formula	space group	method	net magnetic moment [μB per atom]
NaBi3O4I2	Amm2, No. 38	HSE	0.00
Ba2Y2O5	Ima2, No. 46	r²SCAN	0.00
AcIn3Al8Sb12	P1	HSEsol	0.00
Zn4Te3Se	I-42m, No. 121	r2SCAN+rVV10	0.00
B1 LaTe	-	DFT-LDA	0.00
rock-salt YN	Fm-3m	r2SCAN+rVV10	0.00
BiTiO3Cl	Pnma	HSE	0.00
Mg4Mo3O12	Pnma, No. 62	r2SCAN+U	0.00